First-principles data

Within r²SCAN with HSE06 band edges, the Ru3Cr/amorphous ZrO2 interface (remark: a learned potential made the glass; doubtful) is found to have a hole barrier of 3.58 eV.

Within r²SCAN with HSE06 band edges, IrSi/InGaP2(001) (remark: this method failed a lab check: a barrier's change between two contacts on one III–V crystal; this method failed a lab check: a barrier's change between two nitrides or other such compounds on Si or Ge) is found to have an electron barrier of 0.913 eV and a hole barrier of 0.820 eV.

F-43m BN(110) contacted by R-3m Y2C(0001) was studied in r²SCAN+rVV10 with HSE06 band edges (remark: this method failed a lab check: a barrier's change between two metals on one substrate), where its electron barrier equals 2.20 eV and its hole barrier equals 3.59 eV.

Pnma CsPbBr3(010) contacted by Fm-3m Cu(111) was studied in r²SCAN+rVV10 with HSE06 band edges (remark: this method failed a lab check: a barrier's change between two metals on one substrate), where its hole barrier equals 0.913 eV.

Within r²SCAN+rVV10, Cu(111) on a polar orthorhombic hafnia-structured HfO2(210) substrate (remark: this method failed a lab check: a work of adhesion's change between two substrates) is found to have a work of separation of 1.12 J/m², a work of adhesion (at most twice the metal's surface energy) of 1.12 J/m² and a contact angle of 113 degrees.

Within r²SCAN+rVV10 with HSE06 band edges, 1L-MoSi2N4/Cr(110) (remark: this method failed a lab check: a barrier's change between two contacts, against spectra) is found to have an electron barrier of 0.0131 eV and a hole barrier of 2.36 eV.

the Nb3Mn/amorphous SiO2 interface was studied in r²SCAN with HSE06 band edges (remark: a learned potential made the glass; doubtful), where its hole barrier equals 5.36 eV.

monolayer GaSe on PdBi2 was studied in r²SCAN+rVV10, where its unrelaxed work of separation equals 0.270 J/m², its spacing equals 3.64 Å, its work function of the contact equals 3.80 eV and its change of vacuum level on adding the sheet equals 0.0478 eV.

Ni(001) on a Sc2O3(110) substrate was studied in r²SCAN+rVV10 with HSE06 band edges, where its electron barrier equals 2.28 eV.

Fd-3m ZnGa2O4(100) contacted by Pm-3m PrCd(100) was studied in r²SCAN+rVV10 with HSE06 band edges (remark: this method failed a lab check: a barrier's change between two metals on one substrate; 4f levels left out), where its electron barrier equals 0.244 eV and its hole barrier equals 4.18 eV.

P6_3/mmc Zn(0001) with an I4/mmm In(110) overlayer was studied in r²SCAN+rVV10, where its work of separation equals 0.920 J/m², its shortest distance across equals 2.94 Å and its contact potential equals -0.134 eV.

Fm-3m Ag(110) on Fm-3m SrF2(110) was studied in r²SCAN+rVV10 with HSE06 band edges (remark: this method failed a lab check: a barrier's change between two metals on one substrate), where its electron barrier equals 3.12 eV and its hole barrier equals 5.95 eV.

Within r²SCAN+rVV10, the InOCl/HfS2 vdW heterojunction is found to have a binding energy of 10.3 meV/Å², a spacing of 3.31 Å and an interface dipole of -0.0459 eV.

Within HSE06 + SOC, the junction between In0.25Al0.1875Ga0.5625As and In0.5625Al0.4375As0.375P0.625, coherently strained to (001)-oriented GaAs is found to have an electron barrier from the first layer into the second of 0.285 eV, a hole barrier from the first layer into the second of 0.396 eV, a calculated first layer's gap of 1.26 eV and a calculated second layer's gap of 1.95 eV.

R-3m Bi(0001) with a Fm-3m Ir(111) overlayer was studied in r²SCAN+rVV10, where its work of separation equals 1.52 J/m², its shortest distance across equals 2.85 Å and its contact potential equals 1.55 eV.

Pm-3m KHgF3(100) with a Fm-3m Au(100) overlayer was studied in r²SCAN+rVV10 (remark: this method failed a lab check: work of separation), where its work of separation equals 1.14 J/m².

P3221 SiO2(01-11) on P63mc BeO(11-20) was studied in r²SCAN+rVV10 with HSE06 band edges, where its valence offset (film less substrate) equals 0.832 eV and its conduction offset (film less substrate) equals -0.898 eV.

the MoSi2N4/Mo0.75W0.25S2 vdW heterojunction was studied in r²SCAN+rVV10 with HSE06 band edges (remark: this method failed a lab check: barrier for holes), where its hole barrier from the lower sheet into the upper equals -0.183 eV.

Within r²SCAN+rVV10 with HSE06 band edges, Ibam Ba2ZnSb2(110) on R-3m RbTbSe2(10-14), fit 2 (remark: 4f levels left out) is found to have a valence offset (film less substrate) of 2.15 eV and a conduction offset (film less substrate) of 0.231 eV.

I-4 ZnIn2Te4(100) contacted by Fm-3m HoTe(100), lattice match 3 was studied in r²SCAN+rVV10 with HSE06 band edges (remark: this method failed a lab check: a barrier's change between two metals on one substrate; 4f levels left out), where its electron barrier equals 0.479 eV and its hole barrier equals 0.967 eV.

I-42d CuGaSe2(101) with a P-3m1 Ta2C(0001) overlayer was studied in r²SCAN+rVV10 (remark: this method failed a lab check: work of separation), where its work of separation equals 2.74 J/m².

R-3m B6P(10-11) with a F-43m ZnTe(110) overlayer was studied in r²SCAN+rVV10, where its work of separation equals 1.56 J/m², its shortest distance across equals 2.05 Å and its interface dipole equals -1.07 eV.

Within HSE06 with r²SCAN's spin-orbit shift, the BiOCl/Bi2Te3 vdW heterojunction is found to have a calculated upper sheet's gap of 3.51 eV.

P2_13 RuSi(110) with an Imma Ca3GeO(121) overlayer was studied in r²SCAN+rVV10, where its work of separation equals 2.10 J/m², its shortest distance across equals 2.54 Å and its interface dipole equals -3.08 eV.